Simulation summary

ordered Mg0.5Zn1.5Ag (space group P6/mmm, no. 191) | PET-OMat-S (machine-learned potential) | compression modulus: 74 GPa
Pb2CdI6 (space group P-31m), -1.5% biaxial strain in the (0001) plane | r²SCAN+D3(BJ) | calculated minimum direct band gap: 2.906 eV
Lu3ScB8 (space group P6/mmm) | r²SCAN+SOC | calculated E_gap: 0.00 eV
NaIBr2 (space group P6_3/mmc, no. 194) | r2SCAN meta-GGA | lattice parameter a: 4.553 Å | unit-cell parameter c: 16.58 Å | density: 3.454 g/cm^3 | mean nearest-neighbour distance: 2.791 Å
TaPt (space group Pmma, no. 51) | DFT-LDA | lowest ω_opt(Γ) (< 0 if imaginary): 70.68 cm-1
PdAuO2 (space group C2/m, no. 12) | PBEsol+DMFT | largest local d moment surviving at long times in the paramagnet: 0.136 μB | maximum short-time (τ = 0) d-shell moment: 1.152 μB | quasiparticle mass renormalization: 1.136
SrZrF6 (space group Fm-3m, no. 225) | r²SCAN0 | calculated E_gap: 10.63 eV
NiAs-type TiSe, (11-20)-plane biaxial strain: +1% | DFT (PBEsol) | density of states within about 0.2 eV of the Fermi energy: 0.543 states/eV per atom | strain energy Es: 2.438 meV/atom | mean in-plane stress σ∥ (positive = tensile): 2.420 GPa
CaBeSi2As4 (space group I-4, no. 82) | TASK (remark: doubtful) | reciprocal of the direction-averaged inverse hole effective mass: 1.069 mₑ
ordered In0.75Ga0.25Sb (space group I-42m, no. 121) | DFT (PBEsol) | compression modulus: 45 GPa
NaHgSbS4 (space group I-4, no. 82), using the NaHgPS4 cell parameters | HSE06 hybrid DFT | calculated E_gap: 2.68 eV
LiBiF4 (space group I4_1/amd, no. 141) | r2SCAN meta-GGA | electron effective mass: 1.05 mₑ